orthorhombic ordered Mg0.2Cd0.8S0.4Se0.6 (Imm2)
functional: DFT (LDA)
formation energy from the elements: -0.72 eV per atom

CuAlI4 (I-4)
functional: Hartree-Fock
highest Γ-point phonon frequency of the simulation cell: 349.6 cm⁻¹